Calculations on B-Nb2O5 (C2/c) with DFT (PBE) yield an energy of formation of -2.70 eV per atom. In the lab, Nb2O5 (α, P2/m) shows a formation enthalpy of -1902 kJ/mol (298 K).
Calculations on Au1 B2 Na1 Te4 (I422) with PET-OMat-S (machine-learned potential) yield an energy of formation of 0.15 eV per atom.
With DFT-LDA, we obtain for Cd1 Mg1 O4 Pb2 (P4mm) (remark: doubtful: it includes the strain energy of another functional's geometry) an energy of formation of -1.43 eV per atom.
Calculations on Al1 Na1 Si1 (P4/nmm) with WC yield an energy of formation of -0.11 eV per atom.
Calculations on Mo1 Ni1 (P4/mmm) with DFT-LDA yield an energy of formation of -0.02 eV per atom.
Calculations on Ta3MoS7Se (P3m1) with rev-vdW-DF2 (remark: doubtful: it includes the strain energy of another functional's geometry) yield an energy of formation of -1.11 eV per atom.
Calculations on Ge1 S1 (Cmcm) with DFT-LDA yield an energy of formation of -0.36 eV per atom. Experiment gives Ge1 S1 (orthorhombic, Pnma) a formation enthalpy of -69 kJ/mol, or -0.358 eV/atom.
Calculations on Al5 In1 N6 (R3) with DFT (PBEsol) (remark: doubtful: it includes the strain energy of another functional's geometry) yield an energy of formation of -1.36 eV per atom.